Simulation summary

methylated amorphous SiO2 with 2.8 Si-CH3/nm² and 1.4 OH/nm² (model of SiOCH), reaction OH* + toluidine → C7H8N* + H2O (toluidine = p-toluidine), lateral cell area: 1.45 nm²; rev-vdW-DF2//r2SCAN+rVV10 (remark: r2SCAN+rVV10 missed its lab check on barriers; one patch of a glass that a learned potential made; the slab may have a lower form); activation barrier relative to the adsorbed state: 1.91 eV; transition-state energy relative to the separated reactants: 0.91 eV